Calculated properties

[DD-RSH-CAM with spin-orbit coupling] ordered Ba₀.₅Ca₀.₅H₂ in No. 129: calculated bandgap = 3.54 eV
[RPBE] ReAl₆ in No. 63, (100) surface plane, slab: large: RPBE ΔE_ads(*Cl) = -1.57 eV, DFT-RPBE OH adsorption energy = -1.33 eV, E_ads(Cl) − E_ads(OH) (RPBE) = -0.24 eV
[r2SCAN meta-GGA] CuTcO₄ in No. 152: average volume per atom = 16.4 Å3/atom
[DFT (PBEsol)] Zr6GeN2Te in Pmmn: modulus of rigidity = 85 GPa, elastic modulus (E) = 216 GPa
[r2SCAN+rVV10] K₂TeO₃ in No. 147, (0001) surface plane (remark: may be polar): surface energy = 0.67 J/m²
[r2SCAN meta-GGA] YSc₂Mg₁₂Si in No. 11: magnetization M = 0.00 μB per atom
[r2SCAN meta-GGA] WNiBe in No. 74: modulus of rigidity = 153 GPa, elastic modulus (E) = 383 GPa
[r2SCAN meta-GGA] Sc₈C₅ in No. 12, (100) surface plane: surface energy = 1.33 J/m²
[r2SCAN+rVV10] V₃O₇ in No. 15: modulus of rigidity = 81 GPa, elastic modulus (E) = 206 GPa
[r2SCAN meta-GGA] HfNiSi in Pnma: modulus of rigidity = 115 GPa, elastic modulus (E) = 285 GPa
[r2SCAN meta-GGA] Al₃V₃O₈ in No. 160, (101̄1) surface plane: surface energy = 2.03 J/m²
[r2SCAN+rVV10] In₃SbSe₃ in No. 6: average volume per atom = 31.4 Å3/atom
[a fit to the RPA's screening (on r2SCAN's bands)] Na3LiO2 in Ibam: inverse screening length = 1.22 Å⁻¹
[r2SCANh] pyrite-type CdSe₂: average volume per atom = 24.7 Å3/atom
[r2SCAN meta-GGA] Ti3Re2AuHg in I4mm: magnetization M = 0.00 μB per atom
[r2SCAN meta-GGA] Rh₂O₃ in No. 206: modulus of rigidity = 89 GPa, elastic modulus (E) = 237 GPa